I4/mcm Mo5Si3(100) on Fm-3m TiN(100) by r2SCAN+rVV10 → work of separation per unit area 2.42 J m⁻², shortest film–substrate distance 2.06 Å, contact potential 1.40 eV
orthorhombic CaNb2O4(010) grown on hexagonal MoSe2(0001) by r2SCAN+rVV10 → work of separation per unit area 0.859 J m⁻², shortest film–substrate distance 2.92 Å, dipole-induced potential shift at the interface -1.90 eV